SnGe2W3O15 (space group Cm) by DFT-PBEsol (remark: doubtful) => harmonic mean of the directional hole effective masses 4.409 m_0